Computed values

InGaZnO4 quenched into the amorphous state at 270 K ps⁻¹, Ga atom (bonded to 4 O; 3.82 Å from the defect) at an O vacancy holding one H (charge +1; as H on metal; the missing O was bonded to 1 In and 3 Zn; nearest metals Zn at 1.9 Å, Zn at 1.9 Å, Zn at 2.3 Å, In at 2.4 Å and Ga at 3.6 Å) / HSE06 on r2SCAN geometries (remark: such values missed their lab check; a learned potential made the glass) / C_Q(⁷¹Ga): 14.0 MHz